DFT results

Crystal & Space group & Functional & E$_{form}$ [eV/atom] \\
\hline
Sc$_{2}$PtB$_{6}$ & Pbam, orthorhombic & r2SCAN meta-GGA & -0.67 \\
RaMnSbF & P4/nmm, tetragonal & r²SCAN+rVV10 & -2.03 \\
HfTaMoRh & F-43m & r2SCAN meta-GGA & -0.49 \\
La$_{5}$MgIn$_{4}$ & P4/mmm, tetragonal & r2SCAN meta-GGA & -0.54 \\
Cs$_{2}$ScSe$_{3}$ & Cmcm, orthorhombic & r²SCAN+rVV10 & -1.58 \\
Ba$_{8}$Bi$_{5}$At & I$\bar{4}$, tetragonal & r²SCAN+rVV10 & -1.31 \\
Ce$_{2}$SiO$_{4}$Te & Pbcm, orthorhombic & r²SCAN+U & -3.28 \\
Ca$_{6}$As$_{2}$PI$_{3}$ & C2/m, monoclinic & r²SCAN+rVV10 & -1.65 \\
K$_{2}$ZrWN$_{4}$ & I$\bar{4}$, tetragonal & r2SCAN meta-GGA & -0.99 \\
TlCaTmBr$_{6}$ & P$\bar{3}$1c, trigonal & r²SCAN+rVV10 & -1.92 \\
Sr$_{10}$Cu$_{5}$W$_{4}$MoO$_{30}$ & I4/m, tetragonal & r²SCAN+U & -2.48 \\
SnTa$_{3}$Te$_{6}$ & P6$_{3}$/mcm, hexagonal & r²SCAN+rVV10 & -0.32 \\